Simulation summary

* bare Ru(0001), reaction Ru(acac)2(CO)2 → Ru(acac)2(CO)* + CO* (Ru(acac)2(CO)2 = bis(acetylacetonato)dicarbonylruthenium) at a full inhibitor layer of acetylacetone (enol) (bound by Hacac → C5H7O2* + ½ H2; 2.5 per nm²), less one molecule per cell,, 1.57 nm² cell: r²SCAN+rVV10 (remark: not checked against measurements) ΔETS (vs. separated reactants) -1.57 eV, activation barrier from the adsorbed state 0.41 eV, ΔETS = ETS(with inhibitor) − ETS(without inhibitor), best site on each surface 2.25 eV, E(adsorbed products) − E(separated reactants) -1.70 eV
* amorphous SiO2 surface bearing 4.1 OH groups per nm², reaction O-H* + Cu(dmap)2 → O-Cu(dmap)* + Hdmap (Cu(dmap)2 = bis(1-dimethylamino-2-propoxo)copper) at a full inhibitor layer of (dimethylamino)trimethylsilane (bound by SiMe3(NMe2) + H* → SiC3H9* + C2H7N; 2.8 per nm²), less one molecule per cell,, supercell area 1.45 nm², p_gas = 10 Pa: transition-state theory on rev-vdW-DF2//r²SCAN+rVV10 (remark: not checked against measurements; an unconfirmed saddle; one patch of a glass that a learned potential made; the slab has a lower form; with estimated vibrations) log10(net TOF / s⁻¹) at 150 °C, without competing reactions -4.9, log10(net TOF / s⁻¹) at 250 °C, without competing reactions -4.6, log10(net TOF / s⁻¹) at 350 °C, without competing reactions -4.3
* distorted bare cubic TaN(100) surface, reaction SiMe3(NMe2) → C5H14NSi* + H* (by C-H scission, on the surface's metal atoms; SiMe3(NMe2) = (dimethylamino)trimethylsilane), supercell area 1.54 nm², p_gas = 10 Pa: transition-state theory on rev-vdW-DF2//r²SCAN+rVV10 (remark: this method missed its lab check on sticking probabilities; a structure isn't fully relaxed; its electronic state is in doubt; the ideal slab's distortion is peculiar to this cell) log10(net TOF / s⁻¹) at 150 °C, without competing reactions 1.8, log10(net TOF / s⁻¹) at 250 °C, without competing reactions 0.8, log10(net TOF / s⁻¹) at 350 °C, without competing reactions 0.2, log10(net TOF / s⁻¹) at 450 °C, without competing reactions -0.3
* bare Pt(111) surface relative to amorphous SiO2 with 4.1 OH nm⁻², initial uptake of (2,4-dimethylpentadienyl)(ethylcyclopentadienyl)ruthenium with no inhibitor, P_prec = 10 Pa: transition-state theory on rev-vdW-DF2//r²SCAN+rVV10 (no better than guessing on published processes) (remark: this method missed its lab check on sticking probabilities; first steps on ideal surfaces, not a film's selectivity; one patch of a glass that a learned potential made; the limits are for a further step that takes 1 s or no time; the slab has a lower form; this approach missed its lab check on selectivity; uptake on Pt(111) may be too high; uptake on SiO2 is rough) lower bound on log10 of the ratio of uptake rates, Pt(111) to SiO2, at 150 °C 0.1, upper bound of log_10(r_Pt(111)/r_SiO2), r = uptake rate, at 150 °C 9.6
* bare W(110) surface, reaction C3H9Si* → CH3* + C2H6Si* at a full inhibitor layer of chlorotrimethylsilane (bound by SiMe3Cl → SiC3H9* + Cl*; 2.0 per nm²), slab cell with a surface area of 1.48 nm²: transition-state theory on rev-vdW-DF2//r²SCAN+rVV10 (remark: r2SCAN+rVV10 missed its lab check on layers' densities and losses; with estimated vibrations) Arrhenius activation energy Ea,f of the forward step, T = 250 °C 0.66 eV, log10 of the forward rate coefficient in s⁻¹ at 250 °C 6.8, log₁₀ of the forward reaction rate per surface site (s⁻¹) at 250 °C, back reaction ignored 6.8
* bare Cu(111) surface, reaction Ru(EtCp)2 → C14H17Ru* + H* (by C-H scission; Ru(EtCp)2 = bis(ethylcyclopentadienyl)ruthenium) at a full inhibitor layer of butyl(dimethylamino)dimethylsilane (bound by SiMe2(nBu)(NMe2) → SiC8H20N* + ½ H2; 1.3 per nm²), slab cell with a surface area of 1.48 nm²: optB88-vdW//r²SCAN+rVV10 (remark: not checked against measurements) E(adsorbed products) − E(separated reactants) -0.20 eV
* amorphous Ta2O5 surface bearing 4.7 OH groups per nm², reaction O-H* + Mo(MeCp)(CO)2(NO) → O-Mo(CO)2(NO)* + MeCpH (Mo(MeCp)(CO)2(NO) = dicarbonyl(methylcyclopentadienyl)(nitrosyl)molybdenum), slab cell with a surface area of 1.27 nm²: r²SCAN+rVV10 (remark: one patch of a glass that a learned potential made; the slab has a lower form) Bader charge on the reacting O atom in the transition state -1.28 e, Bader charge on the reacting H atom in the transition state 0.48 e, Bader charge on the reacting Mo atom in the transition state 1.71 e
* amorphous HfO2 surface bearing 6.7 OH groups per nm², reaction C4H11O3Si* + H* → C4H10 + H2O3Si* at a full inhibitor layer of butyltrihydroxysilane (bound by Si(nBu)(OH)3 + OH* → SiC4H11O3* + H2O; 4.2 per nm²), slab cell with a surface area of 1.19 nm²: r²SCAN+rVV10 (remark: this method missed its lab check on layers' densities and losses; a higher saddle may lie on the way; one patch of a glass that a learned potential made; other bonds change too) activation energy (E_act) 3.02 eV